First-principles data

TaMoS4 (P-6m2), neutral Ta vacancy, 24-atom cell, from the pure elements by PBEsol (remark: doubtful: it includes the strain energy of another functional's geometry) => formation energy E_f 5.7 eV
SrAl4 (I4/mmm), neutral vacant Sr site, 25-atom cell, Sr-rich by AM05 => formation energy E_f 2.8 eV
Si5C2Ge3 (R3m), neutral H at an interstitial site, 30-atom cell, from the pure elements by PBEsol => formation energy E_f -0.2 eV
FeNi3B4 (Pm), neutral vacant Fe site, 32-atom cell, from the pure elements by r²SCAN (remark: doubtful: it includes the strain energy of another functional's geometry) => formation energy E_f 1.8 eV
YSi2TaO8 (I-4m2), neutral Ta on the Si site (site 2 of 2), 36-atom cell, from the pure elements by PBEsol => formation energy E_f 2.7 eV
gamma-tungsten trioxide, neutral vacant O site (site 3 of 6), 32-atom cell, O-rich by PBEsol => formation energy E_f 4.3 eV
ZrTi2N3 (P-3m1), neutral vacant N site (next to 3 Ti and 3 Zr), 24-atom cell, from the pure elements by PBE+rVV10L (remark: doubtful: it includes the strain energy of another functional's geometry) => formation energy E_f 3.1 eV
β-molybdenum diboride (R-3m), neutral N at an interstitial site, 24-atom cell, Mo-rich by PBE => formation energy E_f 3.3 eV
Ta3NbS7Se (P3m1), neutral vacant S site (site 5 of 7), 36-atom cell, from the pure elements by LDA (remark: doubtful: it includes the strain energy of another functional's geometry) => formation energy E_f 3.1 eV
ZrTa3C4 (P21/m), neutral vacant C site (next to 5 Ta and 1 Zr), 32-atom cell, from the pure elements by r²SCAN => formation energy E_f 0.9 eV
SnSi2Ge3 (P3m1), neutral Sn on the Si site (site 2 of 2), 24-atom cell, from the pure elements by MACE-MPA-0 (machine-learned potential) => formation energy E_f 0.1 eV
LiPdGa2 (Fm-3m), neutral Pd-on-Ga antisite, 32-atom cell, from the pure elements by SevenNet-l3i5 (machine-learned potential) => formation energy E_f -0.5 eV